## hydroxylated m-HfO$_{2}$($\bar{1}$11) termination (per nm²: 2.3 terminal OH, 2.3 μ-OH, 2.3 H$_{2}$O), surface O atom (bonded to H and Hf, and to In of the adsorbate; level with the adsorbate-free surface's top heavy atom) beside the adsorbed product of the step O-H* + InMe3 → O-InMe2* + CH4, adsorbed at an areal density of 0.76/nm²
HSE06 ΔSCF on r²SCAN+rVV10 geometries results
remark: its lab check passed, but had no case like this; the product may have lower forms
BE(O 1s) relative to E$_{vac}$ of the surface prior to adsorption (single-line experimental calibration): 536.13 eV
ΔBE(O 1s) vs. the substrate peak: 1.40 eV